ωB97M-V/C-PCM//B3LYP-D4 with no outer waters gives the substitution step from [VO$_2$(OH)$_2$]⁻ to [VO$_2$(C$_2$H$_4$NO$_2$)(OH)]⁻ in water (C$_2$H$_5$NO$_2$ consumed, H$_2$O released) (ligand, in any protonation state: glycinate) (remark: not checked against measurements, and ωB97M-V/SMD's mean absolute error on binding constants is 8.1 log units) a log K value for the reaction at 25 °C of 2.7.
r²SCAN-D4/SMD//B3LYP-D4 with 12 explicit outer waters predicts that NbO(OH)3(H2O)2 + C4H6O6 = Nb(C4H4O6)(OH)3(H2O) + 2 H2O (aqueous) (ligand, in any protonation state: L-tartrate) (remark: not checked against measurements, and ωB97M-V/SMD's mean absolute error on binding constants is 1.8 log units) has a log K value for the reaction at 25 °C of 7.0.
ωB97M-V/SMD//B3LYP-D4 with 12 explicit outer waters plus a DLPNO-CCSD(T) correction found without them predicts that the reaction [SiO$_2$(OH)$_2$]²⁻ + C$_6$H$_6$O ⇌ [SiO$_2$(C$_6$H$_5$O)(OH)]²⁻ + H$_2$O in aqueous solution (ligand, in any protonation state: phenolate) (remark: not checked against measurements, and ωB97M-V/SMD's mean absolute error on binding constants is 1.8 log units) has a log K value for the reaction at 25 °C of -1.7.
PBE0-D3(BJ)/SMD//B3LYP-D4 with no outer waters predicts that the reaction [WO$_4$]²⁻ + H$_2$O$_2$ ⇌ [WO$_3$(O$_2$)]²⁻ + H$_2$O in aqueous solution (ligand, in any protonation state: peroxide) (remark: not checked against measurements, and ωB97M-V/SMD's mean absolute error on binding constants is 8.1 log units) has a log K value for the reaction at 25 °C of 2.6.
LC-ωPBE-D3(BJ)/SMD//B3LYP-D4 with no outer waters gives the reaction [MoO$_2$(C$_6$H$_5$O$_2$)(OH)(H$_2$O)] + C$_6$H$_6$O$_2$ ⇌ [MoO$_2$(C$_6$H$_5$O$_2$)$_2$] + 2 H$_2$O in aqueous solution (ligand, in any protonation state: catecholate) (remark: not checked against measurements, and ωB97M-V/SMD's mean absolute error on binding constants is 8.1 log units) a log K value for the reaction at 25 °C of 1.2.
ωB97M-V/SMD//B3LYP-D4 with 12 explicit outer waters plus a DLPNO-CCSD(T) correction found without them gives the substitution step from [MoO$_2$(HPO$_4$)(OH)(H$_2$O)$_2$]⁻ to [MoO$_2$(H$_2$PO$_4$)$_2$(OH)(H$_2$O)]⁻ in water (H$_3$PO$_4$ consumed, H$_2$O released) (ligand, in any protonation state: phosphate) (remark: not checked against measurements, and ωB97M-V/SMD's mean absolute error on binding constants is 1.8 log units) a log K value for the reaction at 25 °C of 1.3.
LC-ωPBE-D3(BJ)/SMD//B3LYP-D4 with no outer waters gives the substitution step from [AsO$_2$(HO$_2$)(OH)]⁻ to [AsO$_2$(HO$_2$)$_2$]⁻ in water (H$_2$O$_2$ consumed, H$_2$O released) (ligand, in any protonation state: peroxide) (remark: not checked against measurements, and ωB97M-V/SMD's mean absolute error on binding constants is 8.1 log units) a log K value for the reaction at 25 °C of -4.0.
DLPNO-CCSD(T)/CBS//B3LYP-D4 plus ωB97M-V/SMD solvation with no outer waters gives the aqueous equilibrium [TaF(OH)4(H2O)] + HF ⇌ [TaF2(OH)3(H2O)] + H2O (remark: not checked against measurements, and ωB97M-V/SMD's mean absolute error on binding constants is 8.1 log units) a log K value for the reaction at 25 °C of 8.6.
ωB97M-V/SMD//B3LYP-D4 with 12 explicit outer waters gives the reaction [MoO$_3$(O$_2$)]²⁻ + H$_2$O$_2$ ⇌ [MoO$_2$(O$_2$)$_2$]²⁻ + H$_2$O in aqueous solution (ligand, in any protonation state: peroxide) (remark: not checked against measurements, and ωB97M-V/SMD's mean absolute error on binding constants is 1.8 log units) a log K value for the reaction at 25 °C of 5.4 and a standard Gibbs free energy of reaction at 25 °C of -30.8 kJ mol⁻¹.
DLPNO-CCSD(T)/CBS//B3LYP-D4 plus ωB97M-V/SMD solvation with no outer waters predicts that the reaction [Hf(OH)$_6$]²⁻ + C$_2$H$_5$NO$_2$ ⇌ [Hf(C$_2$H$_4$NO$_2$)(OH)$_5$]²⁻ + H$_2$O in aqueous solution (ligand, in any protonation state: glycinate) (remark: not checked against measurements, and ωB97M-V/SMD's mean absolute error on binding constants is 8.1 log units) has a log K value for the reaction at 25 °C of 4.3.
ωB97M-V/SMD//B3LYP-D4 with 12 explicit outer waters gives the aqueous equilibrium [Hf(OH)6]²⁻ + H4SiO4 ⇌ [Hf(H3SiO4)(OH)5]²⁻ + H2O (ligand, in any protonation state: silicate) (remark: not checked against measurements, and ωB97M-V/SMD's mean absolute error on binding constants is 1.8 log units; a structure keeps a stray imaginary mode) a log K value for the reaction at 25 °C of 5.2 and a standard Gibbs free energy of reaction at 25 °C of -29.4 kJ mol⁻¹.
ωB97M-V/SMD//B3LYP-D4 with 12 explicit outer waters gives the reaction [Hf(OH)$_6$]²⁻ + C$_2$H$_4$O$_2$ ⇌ [Hf(C$_2$H$_3$O$_2$)(OH)$_5$]²⁻ + H$_2$O in aqueous solution (ligand, in any protonation state: acetate) (remark: not checked against measurements, and ωB97M-V/SMD's mean absolute error on binding constants is 1.8 log units; a structure keeps a stray imaginary mode) a log K value for the reaction at 25 °C of 7.0 and a standard Gibbs free energy of reaction at 25 °C of -39.8 kJ mol⁻¹.
DLPNO-CCSD(T)/CBS//B3LYP-D4 plus ωB97M-V/SMD solvation with no outer waters and a literature proton hydration energy predicts that the aqueous conversion of TaO(OH)$_3$(H$_2$O)$_2$, HCO$_3$⁻ and H⁺ into Ta(HCO$_3$)(OH)$_4$(H$_2$O) plus H$_2$O (ligand, in any protonation state: carbonate) (remark: not checked against measurements, and ωB97M-V/SMD's mean absolute error on binding constants is 8.1 log units) has a log K value for the reaction at 25 °C of 4.9.
ωB97M-V/C-PCM//B3LYP-D4 with no outer waters gives the substitution step from [VO$_2$(OH)$_2$]⁻ to [VO$_2$(C$_6$H$_5$O$_2$)(OH)]⁻ in water (C$_6$H$_6$O$_2$ consumed, H$_2$O released) (ligand, in any protonation state: catecholate) (remark: not checked against measurements, and ωB97M-V/SMD's mean absolute error on binding constants is 8.1 log units) a log K value for the reaction at 25 °C of 0.7.
ωB97M-V/C-PCM//B3LYP-D4 with no outer waters and a literature proton hydration energy gives the aqueous equilibrium [Hf(OH)2(H2O)6]²⁺ + NO3⁻ + H⁺ ⇌ [Hf(NO3)(OH)(H2O)5]²⁺ + 2 H2O (ligand, in any protonation state: nitrate) (remark: not checked against measurements, and ωB97M-V/SMD's mean absolute error on binding constants is 8.1 log units) a log K value for the reaction at 25 °C of -0.4.
PBE0-D3(BJ)/SMD//B3LYP-D4 with 12 explicit outer waters gives the conversion of [Hf(OH)$_4$(H$_2$O)$_2$] to [Hf(C$_2$H$_5$NO$_2$)(OH)$_4$(H$_2$O)] in water with uptake of C$_2$H$_5$NO$_2$ and release of H$_2$O (ligand, in any protonation state: glycinate) (remark: not checked against measurements, and ωB97M-V/SMD's mean absolute error on binding constants is 1.8 log units) a log K value for the reaction at 25 °C of 1.5.
ωB97M-V/C-PCM//B3LYP-D4 with no outer waters gives the substitution step from [TaF$_2$(OH)$_4$]⁻ to [TaOF$_3$(OH)(H$_2$O)]⁻ in water (HF consumed, H$_2$O released) (remark: not checked against measurements, and ωB97M-V/SMD's mean absolute error on binding constants is 8.1 log units) a log K value for the reaction at 25 °C of 8.6.
LC-ωPBE-D3(BJ)/SMD//B3LYP-D4 with no outer waters and a literature proton hydration energy predicts that the reaction [Sn(OH)$_6$]²⁻ + Cl⁻ + H⁺ ⇌ [SnCl(OH)$_5$]²⁻ + H$_2$O in aqueous solution (remark: not checked against measurements, and ωB97M-V/SMD's mean absolute error on binding constants is 8.1 log units) has a log K value for the reaction at 25 °C of 15.9.
ωB97M-V/SMD//B3LYP-D4 with 12 explicit outer waters predicts that the reaction [Zr(OH)$_4$(H$_2$O)$_2$] + C$_2$H$_5$NO$_2$ ⇌ [Zr(C$_2$H$_4$NO$_2$)(OH)$_3$(H$_2$O)] + 2 H$_2$O in aqueous solution (ligand, in any protonation state: acetohydroxamate) (remark: not checked against measurements, and ωB97M-V/SMD's mean absolute error on binding constants is 1.8 log units) has a log K value for the reaction at 25 °C of 7.5 and a standard Gibbs free energy of reaction at 25 °C of -42.9 kJ mol⁻¹.
ωB97M-V/C-PCM//B3LYP-D4 with no outer waters gives the aqueous equilibrium [Zr(OH)2(H2O)6]²⁺ + C5H8O2 ⇌ [Zr(C5H7O2)(OH)(H2O)4]²⁺ + 3 H2O (ligand, in any protonation state: acetylacetonate) (remark: not checked against measurements, and ωB97M-V/SMD's mean absolute error on binding constants is 8.1 log units) a log K value for the reaction at 25 °C of 9.6.
PBE0-D3(BJ)/SMD//B3LYP-D4 with 12 explicit outer waters predicts that the reaction [Ti(OH)$_4$(H$_2$O)$_2$] + C$_3$H$_7$NO$_2$ ⇌ [Ti(C$_3$H$_6$NO$_2$)(OH)$_3$(H$_2$O)] + 2 H$_2$O in aqueous solution (ligand, in any protonation state: L-alaninate) (remark: not checked against measurements, and ωB97M-V/SMD's mean absolute error on binding constants is 1.8 log units) has a log K value for the reaction at 25 °C of 6.5.
LC-ωPBE-D3(BJ)/SMD//B3LYP-D4 with no outer waters predicts that the conversion of [Ge(C$_3$H$_3$O$_4$)(OH)$_3$] to [Ge(C$_3$H$_2$O$_4$)$_2$(H$_2$O)$_2$] in water with uptake of C$_3$H$_4$O$_4$ and release of H$_2$O (ligand, in any protonation state: malonate) (remark: not checked against measurements, and ωB97M-V/SMD's mean absolute error on binding constants is 8.1 log units) has a log K value for the reaction at 25 °C of -2.7.
ωB97M-V/SMD//B3LYP-D4 with no outer waters and a literature proton hydration energy gives the aqueous conversion of Ti(OH)$_4$(H$_2$O)$_2$, H$_2$NSO$_3$⁻ and H⁺ into Ti(H$_2$NSO$_3$)(OH)$_3$(H$_2$O)$_2$ plus H$_2$O (ligand, in any protonation state: sulfamate) (remark: not checked against measurements, and ωB97M-V/SMD's mean absolute error on binding constants is 8.1 log units) a log K value for the reaction at 25 °C of 1.6 and a standard Gibbs free energy of reaction at 25 °C of -9.2 kJ mol⁻¹.
ωB97M-V/SMD//B3LYP-D4 with 12 explicit outer waters predicts that the conversion of [TaO(OH)$_3$(H$_2$O)$_2$] to [Ta(C$_6$H$_5$O)(OH)$_4$(H$_2$O)] in water with uptake of C$_6$H$_6$O and release of H$_2$O (ligand, in any protonation state: phenolate) (remark: not checked against measurements, and ωB97M-V/SMD's mean absolute error on binding constants is 1.8 log units) has a log K value for the reaction at 25 °C of 2.5 and a standard Gibbs free energy of reaction at 25 °C of -14.1 kJ mol⁻¹.
ωB97M-V/SMD//B3LYP-D4 with 12 explicit outer waters plus a DLPNO-CCSD(T) correction found without them predicts that the aqueous conversion of Hf(OH)$_4$(H$_2$O)$_2$, NCS⁻ and H⁺ into Hf(NCS)(OH)$_3$(H$_2$O)$_2$ plus H$_2$O (ligand, in any protonation state: thiocyanate) (remark: not checked against measurements, and ωB97M-V/SMD's mean absolute error on binding constants is 1.8 log units) has a log K value for the reaction at 25 °C of 6.3.
LC-ωPBE-D3(BJ)/SMD//B3LYP-D4 with no outer waters and a literature proton hydration energy gives the aqueous equilibrium [GeCl(OH)3] + Cl⁻ + H⁺ ⇌ [GeCl2(OH)2(H2O)] (remark: not checked against measurements, and ωB97M-V/SMD's mean absolute error on binding constants is 8.1 log units) a log K value for the reaction at 25 °C of 0.8.
r²SCAN-D4/SMD//B3LYP-D4 with 12 explicit outer waters predicts that [MoCl$_3$(OH)(H$_2$O)$_2$](aq) + H⁺(aq) + Cl⁻(aq) = [MoCl$_4$(H$_2$O)$_2$](aq) + H$_2$O (remark: not checked against measurements, and ωB97M-V/SMD's mean absolute error on binding constants is 1.8 log units) has a log K value for the reaction at 25 °C of -5.9.
PBE0-D3(BJ)/SMD//B3LYP-D4 with 12 explicit outer waters gives the aqueous equilibrium [WO2(OH)2(H2O)2] + C2H4O2 ⇌ [WO2(C2H4O2)(OH)2(H2O)] + H2O (ligand, in any protonation state: acetate) (remark: not checked against measurements, and ωB97M-V/SMD's mean absolute error on binding constants is 1.8 log units) a log K value for the reaction at 25 °C of -0.2.
PBE0-D3(BJ)/SMD//B3LYP-D4 with no outer waters and a literature proton hydration energy gives the aqueous equilibrium [SbCl2(OH)(H2O)] + Cl⁻ + H⁺ ⇌ [SbCl3(H2O)] + H2O (remark: not checked against measurements, and ωB97M-V/SMD's mean absolute error on binding constants is 8.1 log units) a log K value for the reaction at 25 °C of 8.2.
ωB97M-V/SMD//B3LYP-D4 with no outer waters gives the conversion of [Si(OH)$_4$] to [Si(C$_3$H$_3$O$_4$)(OH)$_3$] in water with uptake of C$_3$H$_4$O$_4$ and release of H$_2$O (ligand, in any protonation state: malonate) (remark: not checked against measurements, and ωB97M-V/SMD's mean absolute error on binding constants is 8.1 log units) a log K value for the reaction at 25 °C of -4.2 and a standard Gibbs free energy of reaction at 25 °C of 23.9 kJ mol⁻¹.
ωB97M-V/SMD//B3LYP-D4 with 12 explicit outer waters gives the aqueous equilibrium [TaO(OH)3(H2O)2] + C2H4O2 ⇌ [Ta(C2H3O2)(OH)4(H2O)] + H2O (ligand, in any protonation state: acetate) (remark: not checked against measurements, and ωB97M-V/SMD's mean absolute error on binding constants is 1.8 log units) a log K value for the reaction at 25 °C of 1.9 and a standard Gibbs free energy of reaction at 25 °C of -11.1 kJ mol⁻¹.
r²SCAN-D4/SMD//B3LYP-D4 with no outer waters predicts that the aqueous equilibrium [Sn(OH)4(H2O)2] + C2H4O2 ⇌ [Sn(C2H3O2)(OH)3(H2O)2] + H2O (ligand, in any protonation state: acetate) (remark: not checked against measurements, and ωB97M-V/SMD's mean absolute error on binding constants is 8.1 log units) has a log K value for the reaction at 25 °C of 2.7.